Calculated properties

crystal & case & functional & remark & result \\
\hline
reduced-density amorphous InGaZnO$_{4}$ (ρ = 4.75 g cm⁻³) & O atom (bonded to 2 In and 1 Ga; 3.20 Å from the defect) at an O vacancy (charge 0; the missing O was bonded to 2 In and 1 Zn; nearest metals Zn at 1.6 Å, In at 1.9 Å, In at 2.5 Å, Ga at 3.0 Å and Ga at 3.5 Å) & r2SCAN & not checked against measurements; a learned potential made the glass; with the core hole its sign may differ & initial-state O 1s core-level binding energy shift relative to the O average in the defect-free film 0.04 eV; initial-state chemical shift of the O 1s XPS binding energy from the same atom's defect-free value 0.22 eV \\
amorphous In-Ga-Zn oxide (In:Ga:Zn = 1:3:2) & O atom (bonded to 2 Ga and 2 Zn; to 1 Ga and 3 Zn without the defect; 1.65 Å from the defect) at an O vacancy holding one H (charge -1; as H on metal; the missing O was bonded to 1 Ga and 3 Zn; nearest metals Ga at 1.6 Å, Zn at 1.6 Å, Ga at 2.0 Å, Ga at 3.2 Å and Ga at 3.3 Å) & r2SCAN & not checked against measurements; a learned potential made the glass; it may ionize in a larger cell; metals trap two of the electrons, and in HSE06 such forms are almost never as stable as charge +1; without the cell's charged background, about 0.2 eV higher per unit of positive charge; with the core hole its sign may differ & initial-state O 1s core-level binding energy shift relative to the O average in the defect-free film -0.58 eV; initial-state chemical shift of the O 1s XPS binding energy from the same atom's defect-free value -0.10 eV \\
amorphous In-Ga-Zn oxide (In:Ga:Zn = 4:2:3) & O atom (bonded to 3 In and 1 Ga; to 2 In and 1 Ga without the defect; 3.56 Å from the defect) at an O vacancy (charge +2; the missing O was bonded to 2 In, 1 Ga and 1 Zn; nearest metals Zn at 2.0 Å, In at 2.2 Å, Ga at 2.3 Å, In at 2.6 Å and Zn at 3.1 Å) & r2SCAN & not checked against measurements; a learned potential made the glass; without the cell's charged background, about 0.2 eV higher per unit of positive charge; with the core hole its sign may differ & initial-state O 1s core-level binding energy shift relative to the O average in the defect-free film 0.50 eV; initial-state chemical shift of the O 1s XPS binding energy from the same atom's defect-free value 0.13 eV \\
amorphous InGaZnO_x (In/Ga/Zn molar ratio 3/1/2) & O atom (bonded to 1 In, 1 Ga and 1 Zn; 3.81 Å from the defect) at interstitial H (charge -1; as H on metal; nearest metals Zn at 1.7 Å, In at 2.0 Å, Ga at 2.9 Å, Zn at 2.9 Å and Zn at 3.2 Å) & r2SCAN & not checked against measurements; a learned potential made the glass; usually not the lowest form at this charge; without the cell's charged background, about 0.2 eV higher per unit of positive charge; with the core hole its sign may differ & initial-state O 1s core-level binding energy shift relative to the O average in the defect-free film -0.23 eV; initial-state chemical shift of the O 1s XPS binding energy from the same atom's defect-free value 0.12 eV \\
amorphous InGaZnO_x (In/Ga/Zn molar ratio 1/3/6) & O atom (bonded to 1 In and 3 Zn; 2.90 Å from the defect) at an O vacancy (charge +2; the missing O was bonded to 1 In and 2 Zn; nearest metals In at 2.3 Å, Zn at 2.6 Å, Zn at 2.9 Å, Zn at 2.9 Å and Zn at 3.1 Å) & r2SCAN & not checked against measurements; a learned potential made the glass; without the cell's charged background, about 0.2 eV higher per unit of positive charge; with the core hole its sign may differ & initial-state O 1s core-level binding energy shift relative to the O average in the defect-free film 0.42 eV; initial-state chemical shift of the O 1s XPS binding energy from the same atom's defect-free value 0.12 eV \\
amorphous InGaZnO_x (In/Ga/Zn molar ratio 3/1/1) & O atom (bonded to 3 In and 1 Ga; 2.99 Å from the defect) at an O vacancy (charge +2; the missing O was bonded to 2 In and 2 Zn; nearest metals Zn at 2.2 Å, Zn at 2.7 Å, In at 2.9 Å, Ga at 3.1 Å and Ga at 3.1 Å) & r2SCAN & not checked against measurements; a learned potential made the glass; without the cell's charged background, about 0.2 eV higher per unit of positive charge; with the core hole its sign may differ & initial-state O 1s core-level binding energy shift relative to the O average in the defect-free film 0.65 eV; initial-state chemical shift of the O 1s XPS binding energy from the same atom's defect-free value -0.04 eV \\
amorphous InGaZnO_x (In/Ga/Zn molar ratio 2/1/1) & O atom (bonded to 4 In; 3.99 Å from the defect) at an O vacancy (charge 0; the missing O was bonded to 3 In and 1 Zn; nearest metals Zn at 1.7 Å, In at 2.1 Å, In at 2.1 Å, In at 2.6 Å and In at 3.5 Å) & r2SCAN & not checked against measurements; a learned potential made the glass; with the core hole its sign may differ & initial-state O 1s core-level binding energy shift relative to the O average in the defect-free film 0.15 eV; initial-state chemical shift of the O 1s XPS binding energy from the same atom's defect-free value -0.14 eV \\
amorphous In-Ga oxide (In:Ga = 2:1) & O atom (bonded to 4 In; 2.66 Å from the defect) at interstitial H (charge -1; as a hydroxyl; nearest metals In at 2.4 Å, In at 2.6 Å, In at 2.7 Å, In at 2.8 Å and Ga at 3.1 Å) & r2SCAN & not checked against measurements; a learned potential made the glass; metals trap two of the electrons, and in HSE06 such forms are almost never as stable as charge +1; without the cell's charged background, about 0.2 eV higher per unit of positive charge; with the core hole its sign may differ & initial-state O 1s core-level binding energy shift relative to the O average in the defect-free film 0.23 eV; initial-state chemical shift of the O 1s XPS binding energy from the same atom's defect-free value 0.27 eV \\
amorphous InGaZnO_x (In/Ga/Zn molar ratio 2/2/1) & O atom (bonded to 2 In and 1 Ga; 3.76 Å from the defect) at interstitial H (charge -1; as H on metal; nearest metals In at 1.7 Å, Ga at 2.5 Å, Ga at 2.6 Å, Ga at 3.3 Å and Ga at 3.3 Å) & r2SCAN & not checked against measurements; a learned potential made the glass; the structure isn't a minimum in HSE06; usually not the lowest form at this charge; without the cell's charged background, about 0.2 eV higher per unit of positive charge; with the core hole its sign may differ & initial-state O 1s core-level binding energy shift relative to the O average in the defect-free film -0.02 eV; initial-state chemical shift of the O 1s XPS binding energy from the same atom's defect-free value 0.07 eV \\
amorphous Ga-Zn mixed oxide with a molar Ga-to-Zn ratio of 1:1 & interstitial H (charge -1; with two electrons trapped on metals) & r2SCAN & not checked against measurements; a learned potential made the glass; without the cell's charged background, about 0.2 eV higher per unit of positive charge; with the core hole its sign may differ; some sites may ionize in a larger cell; most sites include a lasting rearrangement of the glass; most sites are probably less stable than at charge +1 & initial-state O 1s core-level shift (CLS) in binding energy versus the same atoms in the pristine host, averaged first over non-OH O within a 4 Å radius of the defect and then over 8 defect sites -0.06 eV; initial-state O 1s BE shift (avg. over non-OH O within 4 Å of the defect vs. same atoms without it, min. of 8 sites) -0.16 eV; O 1s core-level shift ΔE$_{B}$ in the initial-state approximation, averaged over O within 4 Å of the defect excluding hydroxyl groups and referenced to those atoms without the defect (highest value among 8 sites) 0.12 eV \\
amorphous In-Ga-Zn oxide (In:Ga:Zn = 1:1:4) & O atom (bonded to 2 Ga and 2 Zn; 2.75 Å from the defect) at an O vacancy holding one H (charge -1; as H on metal; the missing O was bonded to 2 Ga and 1 Zn; nearest metals Ga at 1.8 Å, Zn at 1.9 Å, Ga at 2.7 Å, Ga at 3.1 Å and Ga at 3.4 Å) & r2SCAN & not checked against measurements; a learned potential made the glass; it may ionize in a larger cell; metals trap two of the electrons, and in HSE06 such forms are almost never as stable as charge +1; without the cell's charged background, about 0.2 eV higher per unit of positive charge; with the core hole its sign may differ & initial-state O 1s core-level binding energy shift relative to the O average in the defect-free film 0.41 eV; initial-state chemical shift of the O 1s XPS binding energy from the same atom's defect-free value -0.04 eV \\
amorphous InGaZnO_x (In/Ga/Zn molar ratio 2/1/2) & O atom (bonded to 1 Ga and 3 Zn; 2.99 Å from the defect) at an O vacancy holding one H (charge -1; as H on metal; the missing O was bonded to 1 In, 1 Ga and 2 Zn; nearest metals Ga at 1.5 Å, In at 1.9 Å, Zn at 2.2 Å, In at 3.0 Å and In at 3.6 Å) & r2SCAN & not checked against measurements; a learned potential made the glass; metals trap two of the electrons, and in HSE06 such forms are almost never as stable as charge +1; without the cell's charged background, about 0.2 eV higher per unit of positive charge; with the core hole its sign may differ & initial-state O 1s core-level binding energy shift relative to the O average in the defect-free film -0.63 eV; initial-state chemical shift of the O 1s XPS binding energy from the same atom's defect-free value -0.19 eV \\
amorphous InGaZnO_x (In/Ga/Zn molar ratio 2/1/3) & O atom (bonded to 2 In and 1 Ga; 2.95 Å from the defect) at an O vacancy holding one H (charge +1; as H on metal; the missing O was bonded to 1 In, 1 Ga and 2 Zn; nearest metals Ga at 1.8 Å, Zn at 2.0 Å, Zn at 2.4 Å, In at 2.6 Å and Zn at 3.5 Å) & r2SCAN & not checked against measurements; a learned potential made the glass; without the cell's charged background, about 0.2 eV higher per unit of positive charge; with the core hole its sign may differ & initial-state O 1s core-level binding energy shift relative to the O average in the defect-free film -0.25 eV; initial-state chemical shift of the O 1s XPS binding energy from the same atom's defect-free value 0.21 eV \\
amorphous In-Ga-Zn oxide (In:Ga:Zn = 1:2:1) & O atom (bonded to 1 In, 1 Ga and 2 Zn; 2.28 Å from the defect) at an O vacancy holding two H (charge +2; as one H on metal and a hydroxyl; the missing O was bonded to 1 Ga and 3 Zn; nearest metals Zn at 1.8 Å, Zn at 1.9 Å, Zn at 2.1 Å, Ga at 2.4 Å and In at 3.4 Å) & r2SCAN & not checked against measurements; a learned potential made the glass; without the cell's charged background, about 0.2 eV higher per unit of positive charge; with the core hole its sign may differ & initial-state O 1s core-level binding energy shift relative to the O average in the defect-free film 0.28 eV; initial-state chemical shift of the O 1s XPS binding energy from the same atom's defect-free value 1.15 eV \\
amorphous InGaZnO_x (In/Ga/Zn molar ratio 1/4/1) & O atom (bonded to 2 Ga and 1 Zn; to 1 In, 1 Ga and 2 Zn without the defect; 3.51 Å from the defect) at an O vacancy holding one H (charge +1; as H on metal; the missing O was bonded to 1 In and 2 Ga; nearest metals Zn at 2.0 Å, In at 2.3 Å, Ga at 2.7 Å, Ga at 3.1 Å and Ga at 3.4 Å) & r2SCAN & not checked against measurements; a learned potential made the glass; includes a lasting rearrangement of the glass; without the cell's charged background, about 0.2 eV higher per unit of positive charge; with the core hole its sign may differ & initial-state O 1s core-level binding energy shift relative to the O average in the defect-free film 0.07 eV; initial-state chemical shift of the O 1s XPS binding energy from the same atom's defect-free value -0.02 eV \\
amorphous In-Ga mixed oxide with a molar In-to-Ga ratio of 1:1 & O atom (bonded to 3 In and 1 Ga; 3.60 Å from the defect) at interstitial H (charge +1; as a hydroxyl; nearest metals In at 2.7 Å, In at 2.7 Å, Ga at 2.8 Å, In at 2.8 Å and In at 2.9 Å) & r2SCAN & not checked against measurements; a learned potential made the glass; includes a lasting rearrangement of the glass; without the cell's charged background, about 0.2 eV higher per unit of positive charge; with the core hole its sign may differ & initial-state O 1s core-level binding energy shift relative to the O average in the defect-free film 0.55 eV; initial-state chemical shift of the O 1s XPS binding energy from the same atom's defect-free value 0.44 eV \\